## SrYAuSi3 (space group Fmmm)
DFT-r2SCAN results
real permittivity ε′ at 633 nm: 13
imaginary part of the relative permittivity at 633 nm: 17

## ZnHfN2 (space group I41/amd)
DFT-r2SCAN results
zz component of the Zn electric-field-gradient tensor in its principal axis system: 8.04 ×10²¹ V/m²
quadrupole asymmetry parameter for zinc: 0.00
magnitude of the Zn quadrupole coupling constant: 23.7 MHz
highest-frequency Zn NQR line: 7.12 MHz
zz component of the Hf electric-field-gradient tensor in its principal axis system: 2.69 ×10²¹ V/m²
quadrupole asymmetry parameter for hafnium: 0.00

## Mn(SeO3)2 (space group P21/c)
r²SCAN+U results
net spin moment: 0.3 μB/atom

## Rb3U2PuTe6 (space group C2/m)
r²SCAN+rVV10 results
E_hull: 0.0 meV atom⁻¹
cohesive energy per atom: 4.09 eV atom⁻¹
ρ: 6.22 g/cm³

## Bi2ZnSnO6 (space group P21/c)
r²SCAN shifted to the HSE06 gap + spin-orbit coupling results
index of refraction for b-polarized light (589 nm): 2.51
RI at 589 nm (along c): 2.56
index of refraction for 589 nm light polarized perpendicular to the bc-plane: 2.57

## Sc3Fe (space group Immm)
DFT-r2SCAN results
remark: With all its spins parallel, the crystal lies 36 meV per spin above this order in r2SCAN, which is far more than in the model. So its spins don't follow the model, and none of these values can be relied on
TN: 232 K
T_MFA: 646 K
paramagnetic Curie–Weiss temperature: 545 K

## Sr2CrTaO6 (space group Fm-3m)
GW (G0W0@r²SCAN) results
calculated Eg^dir: 3.51 eV
calculated electronic band gap Eg with SOC included: 3.36 eV
renormalisation factor Z at the valence-band maximum: 0.71
QP renormalization factor Z_CBM: 0.77

## DyCu4Au (space group F-43m)
DFT-r2SCAN results
400–700 nm absorption cross section per volume of a sphere in water in the small-particle limit: 16 μm²/μm³
700–1350 nm absorption cross section per volume of a sphere in water in the small-particle limit: 9.2 μm²/μm³